Simulation summary

formula	space group	case	functional	remark	result
three-coordinated Si defect (2 × Si, 1 × O neighbors) near the interface of Si(001) with HfO2	-	0.4 Å into the Si from interface 1, the upper (001) face of Si against HfO2, total charge 0, reaction: Si-H → bare Si + H in a nearby bond	r2SCAN + harmonic transition-state theory	one path at one site in one model; only H's modes are counted, with one too many at the saddle; no tunnelling; the same calculation in HSE06 missed its lab check	forward kinetic isotope effect, k_H/k_D, at 125 °C 1.4; forward kinetic isotope effect, k_H/k_D, at 400 °C 1.2
amorphous In-Ga-Zn oxide (In:Ga:Zn = 5:1:3)	-	Zn atom (bonded to 4 O; 3.54 Å from the defect) at an O vacancy with one H 3.8 Å away (charge -1; as H on metal; the missing O was bonded to 1 Ga and 2 Zn; the metals nearest to the vacant site are In at 1.6 Å, In at 1.8 Å, Zn at 1.9 Å, Zn at 3.5 Å and In at 3.6 Å)	r2SCAN	such values missed their lab check; a learned potential made the glass; it may ionize in a larger cell; metals trap two of the electrons, and in HSE06 such forms are almost never as stable as charge +1	⁶⁷Zn NQCC (C_Q) 27.9 MHz; electric-field-gradient (EFG) asymmetry η 0.69
clean Si(001)-2×1	-	reaction GeH3C4H9(g) → GeH2C4H9* + H* (dissociative adsorption) at neighbouring atoms of two dimers in one row (bare Si and bare Si), 2.36 nm² cell	rev-vdW-DF2//r2SCAN+rVV10	not checked against measurements	reactant adsorption energy (negative if bound) -0.78 eV
beta-Ga2O3	C2/m	Os on Ga's site, charge +1, spin 1, on the Ga site with 6 O at a mean 2.00 Å, about Cs symmetry, nucleus: Os with 6 O at 1.96 to 2.06 Å, part of the defect and with the most spin	DD-PBE0 on HSE06 geometries	-	net unpaired spin inside the atomic Voronoi polyhedron 1.509 electrons
hexagonal lanthanum oxide	P-3m1, trigonal	nearest-neighbor H_i–N_O pair, charge +1, spin 1/2, on the O site with 6 La at a mean 2.73 Å, about C1 symmetry, nucleus: La with 6 O at 2.31 to 2.79 Å and 1 N at 2.80 Å, 2.8 Å from the atom with the most spin	PBEsol on HSE06 geometries	this charge is never the stable one; another electronic state than HSE06's	net unpaired spin inside the atomic Voronoi polyhedron 0.002 electrons
Li-doped monoclinic HfO2 (P21/c) with Li on 6.25% of cation sites and charge-compensating vacancies on 4.69% of O sites	-	stress-free, Hf30Li2O61 SQS supercell, one configuration	r2SCAN+rVV10	-	effective coordination of Li atoms 4.7; mean bond distance of Li to its bonded neighbours 2.073 Å; effective coordination of Hf atoms 6.5; mean bond distance of Hf to its bonded neighbours 2.114 Å; effective coordination of O atoms 3.4; mean bond distance of O to its bonded neighbours 2.116 Å
HfO2	Pca21	Ti on Hf's site next to Zr on Hf's site, charge -2, spin 1, about C1 symmetry, nucleus: Hf with 7 O at 2.06 to 2.28 Å, 3.51 Å from the atom with the most spin	HSE06	hardly checked against measurements for such a metal; the electron may be partly the host's own; the isotropic part lacks core polarization	A_iso(¹⁷⁷Hf) 2.81 MHz; ¹⁷⁷Hf dipolar HFC A_dip (A∥ = A_iso + 2A_dip) 0.13 MHz
amorphous Ta2O5 surface at a coverage of 4.7 OH per nm²	-	Cl atom (in ClH2Si; bonded to Si; accepting an H bond from O) of reacted SiH2Cl2 (split into ClH2Si (on O) and Cl (on Ta)), surface concentration Γ = 0.79 nm⁻²	r2SCAN ΔSCF on r2SCAN+rVV10 geometries	not checked against measurements; one small patch, and a learned potential made the glass; the surface is metastable, as it has a lower form; other products may be lower	Cl 2p3/2 binding energy shift relative to Cl bonded to Si in gas-phase SiH2Cl2 -1.74 eV; ΔBE_initial(Cl 2p3/2) vs. Cl bonded to Si in SiH2Cl2(g) -0.54 eV; final-state relaxation contribution to the Cl 2p3/2 chemical shift from chlorine bonded to silicon in the free SiH2Cl2 molecule -1.20 eV
a-Ga-Zn-O (cation ratio Ga:Zn = 1:5)	-	Zn atom (bonded to 4 O at 1.92 to 2.07 Å), pristine, quenched model 6	HSE06 on r2SCAN geometries	such values missed their lab check; a learned potential made the glass	⁶⁷Zn NQCC (C_Q) -18.1 MHz
threefold-coordinated Si atom with one dangling bond and three O neighbours, near the interface between SiO2 and Si0.5Ge0.5(001) strained to the Si lattice	-	3.6 Å into the amorphous SiO2 from interface 2, total charge 0, reaction: Si-H + H2O → Si-OH + H2	HSE06	one path at one site in one model; an end point may not be fully relaxed; the products have a lower arrangement; not checked against measurements	E_a,rev 1.93 eV; E_FS − E_IS -0.38 eV
pristine MgO (100) facet	-	surface Mg atom (bonded to 5 O, and to N of the adsorbate; 0.2 Å above the adsorbate-free surface's top heavy atom; one of 3 alike) beside intact adsorbed Sn(NMe2)4, surface concentration Γ = 0.71 nm⁻²	r2SCAN ΔSCF on r2SCAN+rVV10 geometries	its lab check passed, but had no case like this; its calibration, in a metal, may not carry over	Mg 2p3/2 core ionization energy (relative to the vacuum level of the surface with no adsorbate, calibrated using one experimental peak) 53.50 eV
antipolar orthorhombic Pbca ZrO2 with cation fractions of 3.12% strontium and 6.25% tantalum	-	stress-free, Zr29Ta2SrO64 SQS supercell, one configuration	r2SCAN	not checked against measurements	energy above the polar orthorhombic phase (Pca2_1) -10.5 meV per formula unit
abstraction IrCl(CO)3(g) + CH3(g) → Ir(CO)3(g) + CH3Cl(g)	-	-	PBE0-D3(BJ)//ωB97X-D3(BJ)	the same calculation in ωB97M-V missed its lab check on activation energies; strong spin-orbit coupling is left out	activation enthalpy ΔH‡ at 298 K for the doublet pathway from isolated reactants 59.0 kJ mol⁻¹
CuAu-I ordered In0.5Ga0.5As	P-4m2, tetragonal	Pd_Ga defect, ordered alloy, lowest-energy configuration for each charge state	HSE06	the spin is unsure; not checked against measurements	formation energy change ΔE_form at the VBM for defect charge -1 and a -1.5% hydrostatic change in cell volume -20 meV; formation energy change ΔE_form at the VBM for defect charge -1 and a +1.5% hydrostatic change in cell volume 18 meV; change in defect formation energy at -2% biaxial strain in the (001) plane for charge state -1, with the Fermi level at the VBM 170 meV; change in defect formation energy at +2% biaxial strain in the (001) plane for charge state -1, with the Fermi level at the VBM -191 meV; strain-induced shift in formation energy for the lowest-energy defect orientation, uniaxial stress along tetragonal [100], -1% strain, q = -1, E_F = E_VBM 1 meV; strain-induced shift in formation energy for the lowest-energy defect orientation, uniaxial stress along tetragonal [100], +1% strain, q = -1, E_F = E_VBM -75 meV
second transition state for Si–O bond cleavage in SiF3-OSiF3 (SiO2 cluster model) by H3PO4 in aqueous solution	-	3 further explicit waters, etchant at 1 mol/L, associative path; at this point: Si-O forms	ωB97M-V/SMD//B3LYP-D4	-	WBI(Si–O_leaving) 0.56; central Si atomic charge (IAO) 2.02 e; partial charge on the leaving oxygen from intrinsic atomic orbital analysis -1.03 e; WBI(Si–O, forming) 0.05
reaction SiHCl3* → SiCl3* + H* on Si-terminated IrSi(011) (axes b < a < c) precovered with 3.8 PF3 per nm²	-	simulation cell of 1.57 nm² in the surface plane	optB88-vdW//rev-vdW-DF2	the same calculation in rev-vdW-DF2 missed its lab check on clean surfaces' barriers	E_a from the adsorbed reactant 0.41 eV; apparent activation energy relative to the gas-phase reactant -0.10 eV; change in apparent activation energy relative to the clean surface, both measured from the gas phase 0.36 eV